First-principles data

When Sc2MgS (scandium magnesium sulfide) (R-3m) is calculated with DFT (r2SCAN), the mean Bader atomic volume of scandium is 14.9 Å3, the mean Bader atomic volume of magnesium is 32.3 Å3 and the mean Bader atomic volume of sulfur is 23.9 Å3. We ran r2SCAN+rVV10 on SrCa2ZnN (strontium calcium zinc nitride) (P4/mmm) and found that its mean Bader atomic volume of strontium is 20.7 Å3, its mean Bader atomic volume of calcium is 16.1 Å3, its mean Bader atomic volume of zinc is 49.4 Å3 and its mean Bader atomic volume of nitrogen is 21.4 Å3. When HfPdPtAl intermetallic (F-43m) is calculated with DFT (r2SCAN), the mean Bader atomic volume of hafnium is 12.3 Å3, the mean Bader atomic volume of palladium is 19.7 Å3, the mean Bader atomic volume of platinum is 25.1 Å3 and the mean Bader atomic volume of aluminum is 8.3 Å3. When Sc6RuCu intermetallic (I4/mmm) is calculated with DFT (r2SCAN), the mean Bader atomic volume of scandium is 18.6 Å3, the mean Bader atomic volume of ruthenium is 32.1 Å3 and the mean Bader atomic volume of copper is 24.1 Å3. We ran DFT (r2SCAN) on V2Pd8Cu intermetallic (C2/m) and found that its mean Bader atomic volume of vanadium is 10.0 Å3, its mean Bader atomic volume of palladium is 15.9 Å3 and its mean Bader atomic volume of copper is 11.7 Å3. We ran DFT (r2SCAN) on La3Zn2In (P4/mmm) and found that its mean Bader atomic volume of lanthanum is 26.0 Å3, its mean Bader atomic volume of zinc is 27.1 Å3 and its mean Bader atomic volume of indium is 35.4 Å3. We ran r2SCAN+U on BaWF7 (barium tungsten fluoride) (P2_1/c) and found that its mean Bader atomic volume of barium is 24.6 Å3, its mean Bader atomic volume of tungsten is 9.4 Å3 and its mean Bader atomic volume of fluorine is 14.9 Å3. We ran DFT (r2SCAN) on Zr2Fe (I4/mcm) and found that its mean Bader atomic volume of zirconium is 18.7 Å3 and its mean Bader atomic volume of iron is 19.6 Å3. We ran DFT (r2SCAN) on Sr2MgIn (Fm-3m) and found that its mean Bader atomic volume of strontium is 23.3 Å3, its mean Bader atomic volume of magnesium is 37.3 Å3 and its mean Bader atomic volume of indium is 54.0 Å3. We ran r2SCAN+rVV10 on HfTeSe (C2/m) and found that its mean Bader atomic volume of hafnium is 13.9 Å3, its mean Bader atomic volume of tellurium is 39.2 Å3 and its mean Bader atomic volume of selenium is 31.8 Å3. We ran DFT (r2SCAN) on GdFe6Ga6 (Immm) and found that its mean Bader atomic volume of gadolinium is 16.2 Å3, its mean Bader atomic volume of iron is 12.8 Å3 and its mean Bader atomic volume of gallium is 15.5 Å3. We ran DFT (r2SCAN) on 9R-barium rhodate and found that its mean Bader atomic volume of barium is 22.5 Å3, its mean Bader atomic volume of rhodium is 10.5 Å3 and its mean Bader atomic volume of oxygen is 12.3 Å3.